Calculated properties

Formula & Symmetry & Case & Functional & Remark & Result \\
\hline
gaseous SiH2ISCH3 & - & - & ωB97X-D3(BJ) & - & dipole moment 1.47 D \\
V_O near the amorphous-Al₂O₃/ZnO(112̄0) interface & - & 2.3 Å into the amorphous Al2O3 from interface 2, at a site bonded to 3 Al & TASK & one site in one model; shallow levels aren't counted; a nearby site is lower; a lower state of another sort isn't counted; a lower structure may be missing & stable charge with the Fermi level at the VBM of ZnO 2 e; stable charge with the Fermi level at the CBM of ZnO 0.00 e \\
molybdenum disulfide (MoS₂) & - & lattice Mo atom given an initial recoil energy, 2H polytype, bonded to 6 S, 150-atom cell at 0 K, at r2SCAN+rVV10's lattice, kicked about 3° off the line of one of its bonds, away from that neighbour, 42° from pointing at a bonded neighbour, 47° from the c axis, on a line that passes 1.3 Å from the S atom 3.8 Å ahead, one trajectory after a recoil of 27.1 eV & r2SCAN molecular dynamics & - & time of the highest potential energy 157.4 fs; distance of the struck atom from its site (at the highest potential energy) 4.60 Å; closest Mo-Mo approach in the cell 2.46 Å; closest Mo-S approach in the cell 1.92 Å; closest S-S approach in the cell 2.24 Å \\
protonolysis reaction AlH(CH₃)(OH)(g) + H₂O(g) → AlH(OH)₂(g) + CH₄(g) & - & - & PW6B95-D3(BJ)//ωB97X-D3(BJ) & - & reaction enthalpy at 298 K -141.1 kJ/mol \\
bare tetragonal SrTiO3(001), TiO2-ended & - & ordered monolayer of the sulfonic acid C6H6O3S (R-SO3H → RSO3* + H*, R = phenyl, H* on a surface anion), 4.95 molecules per nm², 3 per cell & optB88-vdW on rev-vdW-DF2 geometries & this kind of calculation missed its lab check; such changes were mostly too negative & change in work function on coating (the step in the vacuum level, with no band bending) -0.91 eV \\
reconstructed adsorbate-free β-Si₃N₄(0001) & - & one impact of a neutral 50 eV Ar atom, incident along the normal, aimed at a point 0.1 Å from the highest atom, which is N, on a line that passes 0.10 Å from N at the top and 1.47 Å from Si 0.6 Å below the top, slab at 0 K, depths below the host's highest atom, negative above it & r2SCAN molecular dynamics & one trajectory, not a mean & kinetic energy of the slab (at 39 fs) 27.81 eV; kinetic energy of the slab (at 92.3 fs) 9.19 eV; kinetic energy of the slab (at 137 fs) 10.89 eV; kinetic energy of the slab (at 185.2 fs) 8.33 eV; kinetic energy of the slab (at 216.2 fs) 6.32 eV; kinetic energy of the slab (at 257.7 fs) 5.77 eV \\
elementary step N₂H₄* + Cl* ⟶ NH₂NH* + HCl* on Cl-precovered Ru(0001) at 5.9 Cl per nm² & - & 1.02 nm² cell & rev-vdW-DF2 & not checked against measurements & reaction energy (each species adsorbed separately) 0.96 eV \\
gallium arsenide (GaAs) & - & Cr interstitial, charge +1, 5 unpaired electrons & DFT (r2SCAN) & - & distance from Cr to As (the 4 nearest As) 2.55 Å; stretching force constant between Cr and As (the 4 nearest As) 4.1 eV/Å²; distance from Cr to Ga (the 6 nearest Ga) 2.89 Å; stretching force constant between Cr and Ga (the 6 nearest Ga) 1.1 eV/Å² \\
amorphous In-Zn oxide (In:Zn = 1:3) & - & O atom (bonded to 2 In and 2 Zn; 3.67 Å from the defect) at an O vacancy holding two H (charge +2; as one H on metal and a hydroxyl; the missing O was bonded to 3 In and 1 Zn; nearest metals Zn at 1.7 Å, In at 2.0 Å, In at 2.6 Å, In at 3.0 Å and In at 3.6 Å) & DFT (r2SCAN) & not checked against measurements; a learned potential made the glass; without the cell's charged background, about 0.2 eV higher per unit of positive charge; with the core hole its sign may differ & initial-state O 1s binding-energy shift (relative to its element's mean in the defect-free film) -0.13 eV; initial-state O 1s binding-energy shift (relative to the same atom without the defect) -0.12 eV \\
bare TiC(100) surface & - & ordered monolayer of the carboxylic acid C13H26O2 (R-COOH → RCOO* + ½ H2, R = dodecyl), 3.57 molecules per nm², 1 per cell & optB88-vdW on rev-vdW-DF2 geometries & not checked against measurements; noisy by about 0.05 eV & work function of the uncoated surface 4.71 eV \\
wurtzite beryllium oxide & P6₃mc, no. 186 & Pt replacing Be & DD-RSH-CAM & a further charge may be stable & lowest stable charge -4 e \\
H-occupied O vacancy in amorphous In-Sn oxide with In:Sn = 9:1 & - & 8 sampled sites that can trap electrons, Fermi level at the conduction band minimum & HSE06 (relaxed in HSE06) & a learned potential made the glass; not checked against measurements & share of sites whose stable charge is +1 100 % \\
bixbyite yttrium oxide & - & complex formed by Ca replacing Y and Hf replacing Y, charge -1, spin 1/2, on the Y site with 6 O at a mean 2.28 Å and the Y site with 6 O at a mean 2.28 Å, about C1 symmetry, nucleus: O with 4 Y at 2.22 to 2.28 Å, 4.15 Å from the atom with the most spin & PBEsol on HSE06 geometries & - & isotropic ¹⁷O hyperfine coupling a -14.1 MHz; axial ¹⁷O hyperfine coupling b (A∥ = a + 2b) -2.96 MHz; quadrupole coupling eQVzz/h of ¹⁷O -0.87 MHz; net spin on the atom (in its Voronoi cell) 0.060 electrons \\
Ge(100)-(2×1):Cl (one Cl per dimer atom) with 0.8 O per nm² adsorbed & - & reaction 1/2 O2(g) → O(surface), 1.28 nm² cell & rev-vdW-DF2//r2SCAN+rVV10 & r2SCAN+rVV10 missed its lab check on metals; a rebuilt layer, which a real surface needn't reach & mean reaction energy (from zero up to this coverage) -2.39 eV \\
product complex of the gas-phase ligand exchange Rh(acac)(cod) + AlI3 → Rh(cod)I + Al(acac)I2 & - & singlet; acac: acetylacetonate, cod: 1,5-cyclooctadiene & ωB97M-V//ωB97X-D3(BJ) & not checked against measurements & enthalpy at 298 K relative to the separated reactants -235.3 kJ/mol \\
reactant complex of the gas-phase reaction Mo(cyclo[CH2CHCHCHCHCHCH])(CO)2 + Si(NH2)(OSiH3)3 → MoH(NHSi(OSiH3)3)(cyclo[CH2CHCHCHCHCHCH])(CO)2 & - & singlet; second reactant: a molecular model of an amino group on oxide; surface modeled: silicon oxynitride & ωB97X-D3(BJ) & - & H-N distance (bond that the reaction breaks) 1.02 Å; H-N Mayer bond order (bond that the reaction breaks) 0.90; Mo-H distance (bond that the reaction forms) 2.76 Å; Mo-H Mayer bond order (bond that the reaction forms) 0.03; Mo-N distance (bond that the reaction forms) 2.30 Å; Mo-N Mayer bond order (bond that the reaction forms) 0.36 \\
GaN(0001), with three Cl for every four top Ga atoms & - & one impact of a neutral 25 eV Xe atom, incident along the normal, on a line that passes 1.42 Å from Cl 1.8 Å above the top and 0.16 Å from Ga 0.1 Å below the top, slab at 0 K, depths below the host's highest atom, negative above it & r2SCAN molecular dynamics & one trajectory, not a mean & distance from the projectile to its nearest atom (at 78.9 fs) 2.10 Å; distance from the projectile to its nearest atom (at 87.4 fs) 2.06 Å; distance from the projectile to its nearest atom (at 154.3 fs) 2.81 Å; distance from the projectile to its nearest atom (at 275 fs) 2.86 Å; distance from the projectile to its nearest atom (at 381.7 fs) 2.97 Å; distance from the projectile to its nearest atom (at 440.6 fs) 3.85 Å \\
bare zinc-blende ZnS(110) & - & etch step *ZnBr + HBr(g) → *ZnBr-Br + H (on 1 S), where Br is shared with Zn (HBr splitting its H-Br bond; once the site has reacted with 1 HBr), 1.22 nm² cell & r2SCAN+rVV10 & not checked against measurements; a higher saddle may lie on the way; the saddle covers only a later part of the step; the saddle covers only part of the step & reverse barrier 0.20 eV \\
the reaction N2H4* → 2 NH2* on Rh(100) & - & - & rev-vdW-DF2 & not checked against measurements & reaction energy (each species adsorbed separately) -1.85 eV \\
reaction Zr(CH₃O)(CH₃)* → Zr(CH₃)* + CH₃O* on Al-terminated D0₂₃-ZrAl₃(110) & - & - & harmonic transition-state theory on RPBE//rev-vdW-DF2 & - & log10 of the forward rate constant in s⁻¹ (200 °C) -1.7; log10 of the forward rate constant in s⁻¹ (300 °C) 0.7; log10 of the forward rate constant in s⁻¹ (400 °C) 2.4; log10 of the backward rate constant in s⁻¹ (300 °C, per site at unit coverages) 2.7 \\
vanadium nitride (VN) & P6̄m2, no. 187 & In replacing vanadium, rich limits set by the pure elements or spontaneous vacancies, ignoring other compounds & DFT (r2SCAN) & not checked against measurements; a structure wasn't relaxed in its final electronic state & solution energy (V-rich, In from bulk In) 6.81 eV; solution energy (N-rich, In from bulk In) 4.10 eV \\
anatase TiO2 & I41/amd & N on O's site, net spin 0 μB at charge +7 and 1 μB at charge +6 & DFT (r2SCAN) & it has rearranged away from the named sites; the same atoms are lower as another defect; one charge is never the lowest (negative U); an unsure charge correction; the carrier changes its orbital on the way; the host also self-traps holes; from an extrapolated curve; such barriers missed their lab check, and real ones can be far lower & classical capture barrier from the configuration-coordinate curves (hole capture at charge +6) 0.07 eV; Marcus capture barrier (hole capture at charge +6) 0.07 eV \\
single Co adatom at an A step (with a square microfacet) of Ag(111) & - & - & transition-state theory on PBEsol with r2SCAN+rVV10's prefactor & the same calculation in r2SCAN+rVV10 missed its lab check on barriers; the prefactor is assumed, and may be tenfold off & rate per path of descending the step by exchange (25 °C) 2.2e+08 s⁻¹; rate per path of descending the step by exchange (100 °C) 1.4e+09 s⁻¹; rate per path of descending the step by exchange (250 °C) 1.1e+10 s⁻¹; rate per path of descending the step by exchange (400 °C) 3.6e+10 s⁻¹ \\
rutile SnO₂(110) fluorinated to a coverage of 9.3 F atoms/nm² & - & reaction Sn(tfac)2* + F* + Htfac(g) → Sn(tfac)3* + HF(g) (tfac = trifluoroacetylacetonate) at a top Sn atom (originally bonded to 5 O and 1 F), 1.29 nm² cell & r2SCAN+rVV10 & not checked against measurements; a state may be metastable; crowded by its periodic images; sensitive to the slab's thickness & reaction energy of the ligand's uptake -0.08 eV \\